First-principles data

Formula  Symmetry  System  Method  Remark  Result
SiHCl2 adsorbed on Si-terminated MnP-type RhSi(011) (axes b < a < c) precovered with 4.4 CH2CHCH2 per nm²  -  supercell area of 1.58 nm²  optB88-vdW//rev-vdW-DF2  the same calculation in rev-vdW-DF2 missed its lab check on clean surfaces; the layer rearranges into a higher form than its reference, and a lower one may exist; an adsorbed state may be short-lived  change in adsorbate binding energy from the clean surface (positive = weakened, negative = strengthened) 1.09 eV
bare (111)B face of GaAs reconstructed with 2×2 periodicity  -  reaction Zn(C2H5)2(g) → ZnC2H5* + C2H5* (dissociative adsorption) at two atoms of one trimer (bare As and bare As), 1.66 nm² supercell  r²SCAN+rVV10  -  ZPE(TS) − ZPE(adsorbed state) -0.02 eV; ΔZPE of the transition state relative to the separated reactants 0.00 eV; ΔZPE_ads before reaction 0.02 eV; ΔZPE of reaction (separated reactants → product) 0.06 eV
an O vacancy near the interface of SiO2 on Si3N4 (model 2)  -  5.4 Å into the amorphous SiO2 from interface 1, at a site bonded to 2 Si  HSE06  one site in one model; one charge is only metastable; the carrier is trapped on other atoms nearby; its rebonding leaves an atom further out short of a bond; this method missed its lab check  trap energy E_T − E_V for the +1/0 transition, with respect to the a-Si₃N₄ valence band -0.24 eV; thermodynamic transition level (+1/0), energy below the conduction band minimum of amorphous Si₃N₄ 4.69 eV; trap energy E_T − E_V for the +1/0 transition, with respect to the a-SiO₂ valence band 2.44 eV; thermodynamic transition level (+1/0), energy below the conduction band minimum of amorphous SiO₂ 5.04 eV
3-atom W cluster adsorbed on H-passivated Ge(100)-2×1, one H bonded to every dimer atom  -  energetically lowest form found, including reactive binding to the surface  r²SCAN+rVV10  this method missed its lab check; an atom lies within the surface; may include a change of the surface itself; it reacts with the surface, and a lower structure may well be missing  binding energy per atom relative to isolated adatoms (positive = bound) 0.88 eV
a-Ga-Zn-O (cation ratio Ga:Zn = 1:5)  -  O atom (bonded to 1 Ga and 3 Zn; 3.14 Å from the defect) at an O vacancy (charge 0; the missing O was bonded to 4 Zn; nearest metals Zn at 1.6 Å, Zn at 1.7 Å, Zn at 1.9 Å, Zn at 2.4 Å and Zn at 3.1 Å)  LAK on r²SCAN geometries  such values missed their lab check; a learned potential made the glass  nuclear quadrupole coupling constant C_Q of ¹⁷O 2.33 MHz
CoSi2  Fm-3m  dissolved Bi, rich limits set by the pure elements or spontaneous vacancies, ignoring other compounds  RPBE on r²SCAN geometries  the same calculation in r2SCAN missed its lab check; this route is in doubt  equilibrium activation energy Q for diffusion via Si vacancies in the Co-rich limit, measured from its lowest-energy site 1.77 eV; Si-rich equilibrium activation enthalpy of diffusion via V_Si, with its most stable site as the zero of energy 2.39 eV
gallium nitride  -  point defect Ag_Ga, charge +1, spin 3/2, about C3v symmetry, nucleus: N with 3 Ga at 1.95 to 1.96 Å and 1 Ag at 2.14 Å, 2.14 Å from the atom with the most spin, mean of 4 alike  HSE06  -  a_iso(¹⁴N) 8.20 MHz; nitrogen-14 anisotropic hyperfine parameter (A∥ − a)/2 7.46 MHz; e²Qq/h (¹⁴N) 2.91 MHz; η_EFG 0.01; Voronoi spin population of the atom 0.514 electrons; N_s↑ − N_s↓ in the atom's PAW sphere 0.015 electrons
silicon  Fd-3m  Ar_i at the 90° Shockley partial, Burgers vector 1/6⟨112⟩, line along ⟨110⟩, glide plane (111), core structure: glide set, with the double-period reconstruction, one defect per 15.4 Å of line  HSE06 on r²SCAN geometries  not checked against measurements  stable q (core site, E_F − E_V = E_g/2) 0.00 e; equilibrium charge state q in the bulk for E_F = E_VBM + E_g/2 0.00 e; charge transition level ε(+2/+1) in the bulk, relative to the VBM 0.14 eV; charge transition level ε(+1/0) in the bulk, relative to the VBM 0.29 eV
breaking of the Si-O bond in a cluster model of SiO₂, Si(OSiH₃)(OH)₂-OSiH₃, on reaction with HF₂⁻ in the aqueous phase  -  1 explicit waters beyond the reactants, c(etchant) = 1 mol/L, associative  ωB97M-V/SMD//B3LYP-D4  this method missed its lab check; with so few waters the separated reactants lie too high, so the etchant seems too reactive  electronic energy of the reactant complex relative to the isolated reactants -49.8 kJ mol⁻¹; relative electronic energy of TS1 (Si–F bond forming, separated reactants = 0) -27.7 kJ mol⁻¹; electronic energy change on forming the intermediate adduct from the isolated reactants -45.0 kJ mol⁻¹; relative electronic energy of transition state 2 (Si-O scission and H transfer, separated reactants as zero) -32.0 kJ mol⁻¹; electronic energy ΔE of the product complex referenced to the free reactants -59.3 kJ mol⁻¹
fluorine–nitrogen-vacancy complex in the vicinity of the Si(001)–Si₃N₄ interface  -  z = 0.3 Å into amorphous Si₃N₄, with z = 0 at interface 1  HSE06  one site in one model; the defect moves or rebonds away from this site; its depth differs with its charge  net spin magnetic moment in charge state 0 0.00 μ_B; d_min of the F atom (bond to Si, q = 0) 1.674 Å; q_IAO(F), charge state 0 -0.57 e
dissociation of adsorbed HCN into adsorbed CH and N on the Al/Ru-terminated RuAl(110) surface  -  -  rev-vdW-DF2  not checked against measurements  reaction energy E_rxn, non-interacting separate adsorbates -0.37 eV
hafnon (hafnium silicate)  -  point defect Fe_Hf, charge -2, spin 2, about D2d symmetry, nucleus: Si with 4 O at 1.60 to 1.64 Å, 2.99 Å from the atom with the most spin, mean of 2 alike  r²SCAN on HSE06 geometries  -  Voronoi spin population of the atom 0.001 electrons
molecular H₂ interstitial defect in a-InGaZnO₄  -  mean over sites beside voids  DD-PBE0  a learned potential made the glass; not checked against measurements  lowest barrier for an elementary H₂ migration step at charge 0 0.79 eV
cluster of 4 gold atoms on the tungsten (110) surface with half a monolayer of oxygen ordered (2×1) in threefold hollow sites  -  lowest-energy 2D structure, lying flat  r²SCAN+rVV10  the flat form isn't level  shortest intracluster Au–Au distance 2.50 Å; distance to the nearest surface O atom 2.30 Å; net Bader charge of the cluster -0.57 e; net Hirshfeld spin moment of the cluster 0.0 μ_B; adhesion energy of the cluster to the support, without cluster relaxation energy (positive = attractive) 6.57 eV
interstitial H in amorphous In-W oxide (In:W = 5:1)  -  mean over 3 sites with 3 In around the site, Fermi level at the conduction band minimum, against ½H2  HSE06  a learned potential made the glass; not checked against measurements; single trapped electrons weren't searched, and may be lower in hybrids  formation energy E_form at net charge -1, using only hydride-type structures at net charge -1 0.95 eV
dinickel silicide  Pnma  Sn in solid solution, Δμ_i ≤ 0 and vacancy E_f ≥ 0 as the only bounds on the rich limits, no limits from other compounds  PBEsol on r²SCAN geometries  not checked against measurements; this route is in doubt  equilibrium activation energy for diffusion by the interstitial mechanism, relative to its most stable site (Ni-rich limit) 7.12 eV; equilibrium activation energy for diffusion by the interstitial mechanism, relative to its most stable site (Si-rich limit) 5.25 eV
rhombohedral Bi2Te3  R-3m  interstitial Mn, in the growth that favours it most, with chemical potentials relative to the elements of -0.81 eV for Mn  r²SCAN+rVV10 with HSE06 band edges  a lower state may be missing; not checked against measurements  formation energy (charge +2, Fermi level at VBM) -0.40 eV; ΔH_f (E_F = E_VBM + E_g/2) 0.44 eV
the reaction AlH* → Al* + H* on Al/Cu-terminated θ-CuAl2(101)  -  -  harmonic transition-state theory on RPBE//rev-vdW-DF2  -  log10 of the rate constant of the forward reaction in s⁻¹ at 200 °C 8.9; log10 of the rate constant of the forward reaction in s⁻¹ at 300 °C 9.6; log10 of the rate constant of the forward reaction in s⁻¹ at 400 °C 10.0; log10(k_rev/s⁻¹) at 300 °C, per site at unit coverages 8.1
excess fluorine atom in a-TaC  -  one simulation box, in the deepest energy well, surrounded by Ta at 2.08, 2.34 and 2.40 Å  r²SCAN  a most stable site has a host atom moved to another place, and a lower one may have been missed; a learned potential made the glass  lowest of the three local vibrational mode (LVM) frequencies of F in the frozen host 219 1/cm; F vibrational frequency (host atoms fixed, middle of three modes) 296 1/cm; wavenumber of the highest of three localised fluorine modes in a rigid host 405 1/cm
a free-standing (110) film of 6 cation layers cut from tetragonal (P42/nmc) ZrO2  -  indexed on a 3.6 × 3.6 × 5.2 Å cell, with 1 NH3 taken up on each face per 26 Å² cell  r²SCAN+rVV10  not checked against measurements; the bare film is only metastable; it may have no barrier to the lower form; only metastable  average adsorption energy E_ads per NH₃ molecule, referenced to the clean slab (negative if favourable) -1.222 eV
Si adatom on Ir(110)  -  -  transition-state theory on PBEsol  the same calculation in r2SCAN+rVV10 missed its lab check on barriers  site-to-site jump frequency per path along the easiest direction at 25 °C 3.2e+06 s⁻¹; site-to-site jump frequency per path along the easiest direction at 100 °C 4.9e+07 s⁻¹; site-to-site jump frequency per path along the easiest direction at 250 °C 1.1e+09 s⁻¹; site-to-site jump frequency per path along the easiest direction at 400 °C 6.1e+09 s⁻¹
aqueous [WO2(C6H5O3)(OH)2]⁻  -  distorted octahedral, singlet, ligand bound by 1 carbonyl O and 1 phenolic O; ligand, in any protonation state: maltolate  ωB97M-V/SMD//B3LYP-D4 with no outer waters  -  IAO partial charge of W 2.05 e; intrinsic atomic orbital charge on the maltolate ligand -0.50 e; ⟨q_IAO(O_oxo)⟩ -0.78 e; mean IAO partial charge on the OH ligands -0.49 e; charge of the most positive hydrogen atom in the intrinsic atomic orbital basis 0.395 e
neutral complex [WO(C₂H₄NO₂)(OH)₂(H₂O)] in water  -  octahedral, doublet, ligand bound by 1 amine N and 1 carboxyl O; ligand, in any protonation state: glycinate  ωB97M-V/SMD//B3LYP-D4 with 12 explicit outer waters  -  sum of IAO charges on the outer-shell water molecules -0.01 e
interstitially incorporated Sb in H-containing amorphous SiBCN (8% H)  -  +2 charge state, Fermi level at the middle of the gap, averaged over supercells using the most stable site in each  PBEsol on r²SCAN geometries  not checked against measurements; the glass is a bond-switching model; the guest binds to a flaw of the glass in some cells; charge or spin leaves the guest in some cells; the glass settled further in some cells; this method may prefer other sites  heat of solution relative to bulk Sb 2.52 eV; dissolution energy with respect to a free Sb atom -0.58 eV